Calculations on Sr2AuN [R-3m] with PET-OMAD-S (machine-learned potential) yield a lowest ω_opt(Γ) (< 0 if imaginary) of 62.67 cm⁻¹. With PET-OMAD-S (machine-learned potential), we obtain for the Pd-Au-In compound PdAuIn2 [#123] a lowest ω_opt(Γ) (< 0 if imaginary) of 52.79 cm⁻¹. Calculations on lanthanum ruthenium boride (LaRu2B2) [#70] with PBEsol yield a lowest ω_opt(Γ) (< 0 if imaginary) of 78.43 cm⁻¹. With PET-MAD-S 1.6 (machine-learned potential), we obtain for ZrTiPt2Si2 [R3m] a lowest ω_opt(Γ) (< 0 if imaginary) of 82.04 cm⁻¹. Calculations on the Ba-Ag-Ga compound BaAgGa3 [#107] with PBEsol yield a lowest ω_opt(Γ) (< 0 if imaginary) of 66.73 cm⁻¹. Calculations on the Nb-Ru compound NbRu5 [#65] with PBEsol yield a lowest ω_opt(Γ) (< 0 if imaginary) of 122.4 cm⁻¹. Calculations on CuAg2SbSe4 [#121] with MACE-MPA-0 (machine-learned potential) yield a lowest ω_opt(Γ) (< 0 if imaginary) of 43.22 cm⁻¹. With PBEsol, we obtain for hafnium palladium silicide (HfPdSi2) [#26] a lowest ω_opt(Γ) (< 0 if imaginary) of -25.61 cm⁻¹.